Calculated properties

Co3Fe3Ni4Pd2 [No. 8], +3.6% uniaxial strain parallel to [100] by DFT-PBEsol => N(E) within ~0.4 eV of E_F 1.141 states/eV per atom, spin polarization near E_F -59.72 %, highest spin moment of any atom 2.610 μB, strain-induced change in total energy 9.709 meV per atom, uniaxial stress (tension positive) 7.585 GPa